Calculated properties

According to PBEsol+D3(BJ), C10H8N2O2Te [P-1] (remark: doubtful) has a hole conductivity effective mass (directional harmonic mean) of 2.100 m_e.
According to PBEsol, Ti2Cu3Ru [Cmmm] has an E_f of -0.16 eV/atom.